| formula | case | theory | A_iso(¹³C) [MHz] | axial component b of the carbon-13 hyperfine tensor (A∥ = a + 2b) [MHz] | Voronoi atomic spin population ρ [electrons] | site-projected net spin of s character (PAW sphere) [electrons] | site-projected net spin of p character (PAW sphere) [electrons] |
|---|---|---|---|---|---|---|---|
| diamond (carbon) | point defect Rh_{C}, charge 0, spin 1/2, about C3v symmetry, nucleus: C with 3 C at 1.49 Å and 1 Rh at 1.83 Å, with the most spin | HSE06 hybrid DFT | 51.0 | 42.5 | 0.333 | 0.014 | 0.221 |